Calculated properties

When Ti2W5C3N4 (space group P3m1) is calculated with v2-sregTM, the density of states within about 0.4 eV of the Fermi level is 0.370 states/eV per atom.

We ran DFT-r2SCAN on Pt substituting for Rh (8-fold site) in Sc3Rh4Ga (space group R-3m) (1 in 16) and found that its density of states within about 0.4 eV of the Fermi level is 0.388 states/eV per atom.

When a Be substitutional on Al (site 1 of 2) in D022 NbAl3 (doped with 16.7% beryllium) is calculated with DFT-HSE06, the density of states within about 0.4 eV of the Fermi level is 0.251 states/eV per atom.

When MgY2In9 (space group P4/mmm) is calculated with HSE12s, the density of states within about 0.4 eV of the Fermi level is 0.397 states/eV per atom.

When W2MoGe2Si4 (space group I4mm) is calculated with optB88-vdW, the density of states within about 0.4 eV of the Fermi level is 0.175 states/eV per atom.

We ran DFT-HSE06 on PdCo7Si2Ge2 (space group Pm) and found that its density of states within about 0.4 eV of the Fermi level is 0.193 states/eV per atom, its spin polarisation near the Fermi level is 11.67 % and its largest spin moment on one atom is 1.749 μB.

We ran DFT-HSE06 on a Cu substitutional on Mo in Cr3Si-type Mo3Sn (on 1 of 24 sublattice sites) and found that its density of states within about 0.4 eV of the Fermi level is 0.445 states/eV per atom.

We ran mBEEF on Pt2Te3 (space group R-3m) and found that its density of states within about 0.4 eV of the Fermi level is 0.304 states/eV per atom.

We ran DFT-PBEsol on MnPdNi3 (space group Cm) and found that its density of states within about 0.4 eV of the Fermi level is 1.659 states/eV per atom, its spin polarisation near the Fermi level is -11.22 % and its largest spin moment on one atom is 1.197 μB.

We ran TM on an O substitutional on S in TaS2 (space group R-3m) (doped with 3.12% oxygen) (remark: doubtful: a reported test of magnetic order or of stability may not show what is said of it) and found that its density of states within about 0.4 eV of the Fermi level is 0.350 states/eV per atom.

We ran GFN1-xTB (tight binding) on SnW2MoS8 (space group Pmm2) (remark: doubtful: it relaxed to a cell whose proportions differ from the given one's by over 8%) and found that its density of states within about 0.4 eV of the Fermi level is 0.138 states/eV per atom.

When a neutral Al-site vacancy (site 2 of 5) in Y2CuAl7 (space group P4mm) (30-site supercell) is calculated with DFT-HSE06, the density of states within about 0.4 eV of the Fermi level is 0.242 states/eV per atom.

We ran r²SCAN+SOC on Nb2IrRh (space group P4/mmm) and found that its density of states within about 0.4 eV of the Fermi level is 0.809 states/eV per atom.

When Ca2MgPd4Sb3 (space group P-4m2) is calculated with optB88-vdW, the density of states within about 0.4 eV of the Fermi level is 0.482 states/eV per atom.

We ran DFT-HSE06 on a neutral B interstitial in NbMo15 (space group Pm-3m) (32-atom cell) and found that its density of states within about 0.4 eV of the Fermi level is 0.468 states/eV per atom.

When Sc substituting for Sb in rhombohedral Sb (space group R-3m) (6.25% Sc) is calculated with AM05, the density of states within about 0.4 eV of the Fermi level is 0.231 states/eV per atom.

We ran DFT-r2SCAN on a neutral Au-on-Ga antisite (site 1 of 2) in V12AuGa3 (space group Pmmm) (32-site supercell) and found that its density of states within about 0.4 eV of the Fermi level is 1.234 states/eV per atom.

When a neutral La interstitial in ordered LaAu2In0.5Ga1.5 (space group P-4m2) (30-site supercell) is calculated with DFT-r2SCAN, the density of states within about 0.4 eV of the Fermi level is 0.441 states/eV per atom.

We ran DFT-PBEsol on La2Pt2Ga3Ge3 (space group C2) and found that its density of states within about 0.4 eV of the Fermi level is 0.298 states/eV per atom and its energy of mixing from LaPtGa3 and LaPtGe3 in the I4mm structure is -24.31 meV/atom.

We ran r²SCAN+rVV10 on N substituting for O (site 1 of 3) in CaRuBi2O8 (space group P2/m) (1 in 16) and found that its density of states within about 0.4 eV of the Fermi level is 0.440 states/eV per atom.

When Sc8Se3S4 (space group C2/m) is calculated with GAM, the density of states within about 0.4 eV of the Fermi level is 0.551 states/eV per atom.

We ran rVV10 on a Ni substitutional on Nb in 1T-NbSe2 (space group P-3m1) (doped with 11.1% nickel) and found that its density of states within about 0.4 eV of the Fermi level is 0.568 states/eV per atom.

We ran DFT-HSE06 on a neutral O interstitial in Pd5Ag (space group P4/mmm) (54-atom cell) and found that its density of states within about 0.4 eV of the Fermi level is 0.929 states/eV per atom.

When a neutral Al-site vacancy in PdCuAl2 (space group P4/mmm) (32-site supercell) is calculated with DFT-PBEsol, the density of states within about 0.4 eV of the Fermi level is 0.255 states/eV per atom.